Simulation summary

AgVNO5 (P-1) by r²SCAN+U+rVV10 -> density 4.30 g/cc, formation energy with respect to competing phases 30 meV per atom